## Mg3N2 (R-3c), electrons
r2SCAN + SOC results
Seebeck coefficient at 600 K (doping 1e+18 per cm³): -384 μV/K
Seebeck coefficient at 600 K (doping 1e+19 per cm³): -196 μV/K
Seebeck coefficient at 600 K (doping 1e+20 per cm³): -63 μV/K

## scandium orthoaluminate perovskite (No. 62), Sc 2p3/2 XPS peak
HSE06 hybrid DFT results
binding energy from the valence band top: 398.13 eV